## isolated slab with 6 metal-atom layers built from bulk P21/c ZrO2 in the (001) orientation, 2×1 cell, bare, doped with 2 In for Zr and 1 O vacancy per 54 Å² cell, dopants in the middle layers
LDA on r²SCAN+rVV10 geometries results
remark: not checked against measurements; the doped film is only metastable
dopant solution energy per In atom, bixbyite In2O3 consumed and monoclinic ZrO2 released: 0.865 eV per In
vacuum-level step change abs(ΔE_vac(doped) − ΔE_vac(undoped)): 0.29 eV